Simulation summary

crystal & space group & functional & result \\
\hline
hexagonal Hf6 In2 Ru1 & P$\bar{6}$2m, hexagonal & DFT-r2SCAN & electron occupation of the 5d subshell per hafnium atom 3.0; DOS-weighted average of E − E$_F$ over occupied Hf 5d states -1.70 eV; electron occupation of the 4d subshell per ruthenium atom 7.3; DOS-weighted average of E − E$_F$ over occupied Ru 4d states -2.86 eV; electron occupation of the 5s subshell per indium atom 1.1; DOS-weighted average of E − E$_F$ over occupied In 5s states -6.08 eV \\
orthorhombic Dy1 Mo1 Na2 O8 P1 & Ibca, orthorhombic & DFT-r2SCAN & electron occupation of the 5d subshell per dysprosium atom 1.2; centre of gravity of the occupied Dy 5d states with respect to the top of the valence band -2.91 eV; electron occupation of the 4d subshell per molybdenum atom 3.4; centre of gravity of the occupied Mo 4d states with respect to the top of the valence band -3.23 eV; electron occupation of the 3p subshell per phosphorus atom 1.0; centre of gravity of the occupied P 3p states with respect to the top of the valence band -4.67 eV \\
beta-CeZnPO & - & DFT-r2SCAN & electron occupation of the 5d subshell per cerium atom 1.4; centre of gravity of the occupied Ce 5d states with respect to the top of the valence band -4.88 eV; electron occupation of the 4f subshell per cerium atom 1.2; centre of gravity of the occupied Ce 4f states with respect to the top of the valence band -0.51 eV; electron occupation of the 3d subshell per zinc atom 10; centre of gravity of the occupied Zn 3d states with respect to the top of the valence band -8.05 eV \\
monoclinic Ag1 Bi2 Pd6 & C2/m, monoclinic & DFT-r2SCAN & electron occupation of the 4d subshell per palladium atom 9.4; DOS-weighted average of E − E$_F$ over occupied Pd 4d states -2.59 eV; electron occupation of the 4d subshell per silver atom 9.8; DOS-weighted average of E − E$_F$ over occupied Ag 4d states -4.71 eV; electron occupation of the 6s subshell per bismuth atom 1.7; DOS-weighted average of E − E$_F$ over occupied Bi 6s states -11.23 eV \\
cubic Ca1 Ge1 La1 Zn1 & F$\bar{4}$3m, cubic & DFT-r2SCAN & electron occupation of the 5d subshell per lanthanum atom 2.7; DOS-weighted average of E − E$_F$ over occupied La 5d states -2.29 eV; electron occupation of the 4f subshell per lanthanum atom 0.2; DOS-weighted average of E − E$_F$ over occupied La 4f states -1.14 eV; electron occupation of the 3d subshell per zinc atom 10; DOS-weighted average of E − E$_F$ over occupied Zn 3d states -7.60 eV \\
tetragonal Pd1 Ru1 Sn2 Ta2 & I$\bar{4}$2d, tetragonal & DFT-r2SCAN & electron occupation of the 5s subshell per tin atom 1.3; centre of gravity of the occupied Sn 5s states with respect to the top of the valence band -7.69 eV; electron occupation of the 5p subshell per tin atom 3.0; centre of gravity of the occupied Sn 5p states with respect to the top of the valence band -2.72 eV \\
monoclinic C$_5$H$_4$Cl$_2$Cu$_3$N$_3$ & P2$_1$/m, monoclinic & r2SCAN+rVV10 & electron occupation of the 1s subshell per hydrogen atom 0.6; centre of gravity of the occupied H 1s states with respect to the top of the valence band -7.35 eV; electron occupation of the 3p subshell per chlorine atom 5.6; centre of gravity of the occupied Cl 3p states with respect to the top of the valence band -4.13 eV \\
triclinic C$_{10}$H$_8$Cl$_2$O$_4$ & P$\bar{1}$, triclinic & r2SCAN+rVV10 & electron occupation of the 3p subshell per chlorine atom 5.0; centre of gravity of the occupied Cl 3p states with respect to the top of the valence band -2.89 eV \\